First-principles data

- TiScSbO6 in P-31c, point defect Al_Ti: r2SCAN with HSE06 band edges (remark: further charges may be stable) (0/1-) defect level above the top of the valence band 1.17 eV, (0/1-) defect level below the bottom of the conduction band 3.27 eV
- Ge7Si25 in P1, (02-3) surface, ending in Ge5Si11 over Ge2Si14, from the bulk band edges: HSE06 conduction band minimum below the vacuum level 4.09 eV